First-principles data

According to r²SCAN+rVV10, the ZrN(100) surface carrying 4.8 adsorbed chlorine atoms per nm², with no adsorbates beforehand (A = 0.84 nm² per surface cell) (remark: from a provisional projection) has a mean Cl-Zr ICOHP (added Cl bonded to 1 Zr) of -5.27 eV and a mean Cl-Zr bond order ICOBI (added Cl bonded to 1 Zr) of 0.92.